amorphous In-Ga-O with In:Ga = 3:1, O atom (bonded to 4 In; to 3 In and 1 Ga without the defect; 3.28 Å from the defect) at interstitial H (charge -1; as H on metal; nearest metals In at 1.7 Å, In at 2.1 Å, In at 2.9 Å, Ga at 3.0 Å and In at 3.6 Å) by r²SCAN (remark: such values missed their lab check; a learned potential made the glass; usually not the lowest form at this charge; includes a lasting rearrangement of the glass) => quadrupole coupling C_Q of ¹⁷O -2.48 MHz, field-gradient asymmetry η 0.51
Pca2₁ Hf$_{0.5}$Zr$_{0.5}$O$_{2}$ with Al on 3.12% and P on 3.12% of the cation sites, at zero stress, one Hf$_{15}$Zr$_{15}$AlPO$_{64}$ SQS realization, spatially uniform switching, roles of polar and spacer layers exchanged by LDA (remark: not checked against measurements) => energy of the reversed state relative to the start, with the dopants left in place -12.4 meV per formula unit, spontaneous polarization (half the charge switched along c) 48.0 μC/cm²
HfO$_{2}$ on SiO$_{2}$/Si(110), O atom (bonded to 4 Hf at 2.04 to 2.78 Å; 2.6 Å from the defect's centre; 1.0 Å into the amorphous HfO2 from the SiO2/HfO2 interface nearest the channel's upper face) at an O vacancy (charge +1; spin moment 1 μB; 1.5 Å into the amorphous HfO2 from the SiO2/HfO2 interface nearest the channel's upper face) in a stack by HSE (remark: one small model of the interface) => intrinsic-atomic-orbital (IAO) charge of O (ground state) -0.78 e
wurtzite aluminum nitride (space group P6$_{3}$mc), Ge$_{\mathrm{Al}}$–C$_{\mathrm{N}}$ pair, charge state -1, total spin 1/2, point group approx. Cs by r2SCAN on HSE06 geometries (remark: this charge is never the stable one) => net spin on all the Al atoms 0.17 electrons, net spin on all the C atoms 0.00 electrons, net spin on all the Ge atoms 0.28 electrons, net spin on all the N atoms 0.54 electrons